ZrTa2C3 (P-3m1), (10-10) surface, 5.5 Å film / DFT-PBEsol / mean distance to the nearest neighbour: 2.038 Å / distance between the film's outermost nuclei: 4.309 Å / shortest distance between two atoms: 1.985 Å